First-principles data

We ran DFT-r2SCAN on Ti2MnFe in P4/mmm and found that its volume-specific absorption cross-section σ<sub>abs</sub>/V of a small sphere in H₂O (400–700 nm) is 12 μm²/μm³ and its volume-specific absorption cross-section σ<sub>abs</sub>/V of a small sphere in H₂O (700–1350 nm) is 6.7 μm²/μm³.
When NiBa<sub>3</sub>ON<sub>2</sub> in No. 123 is calculated with DFT-r2SCAN, the elastic stiffness C11 is 106 GPa, the elastic stiffness C12 is 41.4 GPa, the elastic stiffness C13 is 44.2 GPa, the elastic stiffness C33 is 146 GPa, the elastic stiffness C44 is 21.4 GPa and the elastic stiffness C66 is 39.1 GPa.
We ran DFT-r2SCAN on Sr5Al5Ge in P-6m2 and found that its colour parameter L* is 79, its a* (CIELAB colour) is -1, its b* coordinate in CIELAB colour space is 3 and its CIELAB chroma C* is 3.
When AuTi4N2S in P-6m2 is calculated with DFT-r2SCAN, the elastic stiffness C11 is 301 GPa, the elastic stiffness C12 is 126 GPa, the elastic stiffness C13 is 130 GPa, the elastic stiffness C33 is 342 GPa and the elastic stiffness C44 is 93.0 GPa.